## BiScO3 [C2/c]
a fit to the RPA's screening (on r2SCAN's bands) results
range-separation parameter of the model dielectric function: 1.37 Å⁻¹

## AgAsO2 [C2]
a fit to the RPA's screening (on r2SCAN's bands) results
range-separation parameter of the model dielectric function: 1.32 Å⁻¹

## Al3CuP2Se2 [P-4m2]
a fit to the RPA's screening (on r2SCAN's bands) results
range-separation parameter of the model dielectric function: 1.21 Å⁻¹

## orthorhombic GeS [Pnma]
a fit to the RPA's screening (on r2SCAN's bands) results
range-separation parameter of the model dielectric function: 1.25 Å⁻¹

## CsLaNb2O7 [P4/mmm]
a fit to the RPA's screening (on r2SCAN's bands) results
range-separation parameter of the model dielectric function: 1.36 Å⁻¹

## HgTe3Zn2 [Cc]
a fit to the RPA's screening (on r2SCAN's bands) results
range-separation parameter of the model dielectric function: 1.15 Å⁻¹

## langasite-type Ge2La3O14SbZn3
a fit to the RPA's screening (on r2SCAN's bands) results
range-separation parameter of the model dielectric function: 1.40 Å⁻¹

## Zn3Al2SeS5 [Cm]
a fit to the RPA's screening (on r2SCAN's bands) results
range-separation parameter of the model dielectric function: 1.24 Å⁻¹

## O4SiZn2 [I-42d]
a fit to the RPA's screening (on r2SCAN's bands) results
range-separation parameter of the model dielectric function: 1.43 Å⁻¹

## La8Nb7O32V [P2]
a fit to the RPA's screening (on r2SCAN's bands) results
range-separation parameter of the model dielectric function: 1.39 Å⁻¹

## AlBCu2Se4 [I-4]
a fit to the RPA's screening (on r2SCAN's bands) results
range-separation parameter of the model dielectric function: 1.27 Å⁻¹

## AlNO2Zn2 [Cmc21]
a fit to the RPA's screening (on r2SCAN's bands) results
range-separation parameter of the model dielectric function: 1.40 Å⁻¹

## BaCaO2 [Pnma]
a fit to the RPA's screening (on r2SCAN's bands) results
range-separation parameter of the model dielectric function: 1.36 Å⁻¹

## SrWN3 [P1]
a fit to the RPA's screening (on r2SCAN's bands) results
range-separation parameter of the model dielectric function: 1.38 Å⁻¹

## Al2Cu2SSe3 [C2]
a fit to the RPA's screening (on r2SCAN's bands) results
range-separation parameter of the model dielectric function: 1.24 Å⁻¹

## Ga2SnTe [I-42d]
a fit to the RPA's screening (on r2SCAN's bands) results
range-separation parameter of the model dielectric function: 1.12 Å⁻¹

## Mg2Zn3SeS4 [Cmc21]
a fit to the RPA's screening (on r2SCAN's bands) results
range-separation parameter of the model dielectric function: 1.23 Å⁻¹

## LaSbO4 [P21/c]
a fit to the RPA's screening (on r2SCAN's bands) results
range-separation parameter of the model dielectric function: 1.41 Å⁻¹

## As3Be2PSi2 [C2]
a fit to the RPA's screening (on r2SCAN's bands) results
range-separation parameter of the model dielectric function: 1.25 Å⁻¹

## monticellite (CaMgO4Si) [Pnma]
a fit to the RPA's screening (on r2SCAN's bands) results
range-separation parameter of the model dielectric function: 1.42 Å⁻¹

## Sc2SeO6 [P212121]
a fit to the RPA's screening (on r2SCAN's bands) results
range-separation parameter of the model dielectric function: 1.44 Å⁻¹

## Ga2GeLi2S6 [Fdd2]
a fit to the RPA's screening (on r2SCAN's bands) results
range-separation parameter of the model dielectric function: 1.21 Å⁻¹

## Al8SbP7 [F-43m]
a fit to the RPA's screening (on r2SCAN's bands) results
range-separation parameter of the model dielectric function: 1.20 Å⁻¹

## alpha-GaGeTe
a fit to the RPA's screening (on r2SCAN's bands) results
range-separation parameter of the model dielectric function: 1.16 Å⁻¹